hydroxylated monoclinic ZrO₂ (1̄11) with a bridging OH coverage of 4.5 per nm², ordered monolayer of the silanetriol C18H40O3Si (O-H* + R-Si(OH)3 → O-Si(OH)2R* + H2O, R = octadecyl), coverage 2.25 molecules nm⁻², 1 per surface cell by rev-vdW-DF2 (remark: this kind of calculation missed its lab check; the silanes aren't cross-linked; protons moved, so the layer isn't quite the equation's product; includes a rearrangement of the surface) -> monolayer thickness (top atom of the uncoated surface to top atom of the molecules, excluding H) 10.7 Å
baddeleyite-type HfO₂, W_Hf-Si_Hf, total spin moment of 1 μB in the +1 charge state and 2 μB in the 0 charge state, with a metastable structure in the +1 charge state by DD-r2SCAN (remark: the carrier changes its orbital on the way; the host also self-traps holes; from an extrapolated curve; such barriers missed their lab check, and real ones can be far lower) -> height of the crossing point above the initial-state minimum in the configuration coordinate diagram, hole capture at q = 0 1.87 eV
glassy Ga₂O₃, Ga atom (bonded to 4 O; 3.67 Å from the defect) at an O vacancy (charge +2; the missing O was bonded to 3 Ga; nearest metals Ga at 2.1 Å, Ga at 2.1 Å, Ga at 2.2 Å, Ga at 3.1 Å and Ga at 3.1 Å) by LAK on r2SCAN geometries (remark: such values missed their lab check; a learned potential made the glass) -> gallium-71 quadrupolar coupling C_Q -25.0 MHz
rocksalt MgO, N_O-N_O, charge +2, spin 1, about D2h symmetry, nucleus: N with 1 N at 1.30 Å and 4 Mg at 2.03 to 2.32 Å, part of the defect and with the most spin, mean of 2 alike by PBEsol on HSE06 geometries -> ¹⁴N isotropic hyperfine coupling constant 5.01 MHz, ¹⁴N anisotropic hyperfine constant b (A∥ = a + 2b) -10.6 MHz, ¹⁴N nuclear quadrupole coupling constant 1.79 MHz, spin-up minus spin-down electron count in the atom's Voronoi cell 0.809 electrons
amorphous In-Ga-Zn oxide (In:Ga:Zn = 5:1:3), O atom (bonded to 2 In and 2 Zn; 2.75 Å from the defect) at two interstitial H from a split H2 (charge 0; as one H on metal and a hydroxyl; the metals nearest to either H are Zn at 1.7 Å, Zn at 2.0 Å, In at 2.5 Å, In at 2.6 Å and In at 2.6 Å) by LAK on r2SCAN geometries (remark: such values missed their lab check; a learned potential made the glass) -> NQCC C_Q for ¹⁷O 2.46 MHz
gas-phase protolysis Rh(MeCp)(chd) + HI → Rh(chd)I + MeCpH, MeCpH: 1-methylcyclopentadiene, chd: 1,3-cyclohexadiene by ωB97M-V//ωB97X-D3(BJ) -> κ_Eck at 100 °C for the highest-lying TS 1, κ_Eck at 200 °C for the highest-lying TS 1, κ_Eck at 300 °C for the highest-lying TS 1, κ_Eck at 400 °C for the highest-lying TS 1
α-Ga₂O₃ (R-3c) with Si/(Si+Ga) = 3.12% (1.3×10²¹ cm⁻³), neutral dopants arranged periodically, fixed undoped r2SCAN cell, without spin-orbit interaction by LAK on r2SCAN geometries (remark: not checked against measurements) -> shift of the valence band maximum on doping, referenced to the host atomic cores -0.013 eV, retained spectral weight at the valence band maximum (VBM) 95 %, Si-projected weight of the valence-band edge 0.0 %, CBM shift upon doping, with host-core alignment -0.079 eV, unfolded spectral weight of the conduction band minimum 99 %, fraction of the conduction band edge state on silicon 1.1 %
amorphous gallium-zinc oxide (1:5 Ga:Zn), O atom (bonded to 2 Ga and 1 Zn; 3.31 Å from the defect) at an O vacancy with one H 2.5 Å away (charge -1; as H on metal; the missing O was bonded to 1 Ga and 3 Zn; the metals nearest to the vacant site are Ga at 1.6 Å, Zn at 1.6 Å, Zn at 1.7 Å, Zn at 2.5 Å and Ga at 3.2 Å) by DFT (r2SCAN) (remark: not checked against measurements; a learned potential made the glass; metals trap two of the electrons, and in HSE06 such forms are almost never as stable as charge +1; without the cell's charged background, about 0.2 eV higher per unit of positive charge; with the core hole its sign may differ) -> O 1s BE shift (initial state only) vs. mean O BE of the defect-free film -0.39 eV, ΔE_B(O 1s, initial state) with respect to the same site in the defect-free cell -0.40 eV